Compound & Symmetry & Method & Remark & Result \\
\hline
Tm-Au-In compound TmAuIn & P$\bar{6}$2m & DFT (PBE) & 4f moments left out & magnetic moment 0.00 μB per atom \\
V-W-Ru compound V$_{2}$WRu & Fm$\bar{3}$m & r2SCAN meta-GGA & - & density 11.60 g/cm³; cohesive energy 6.14 eV/atom; states at Fermi level 0.34 per eV per atom \\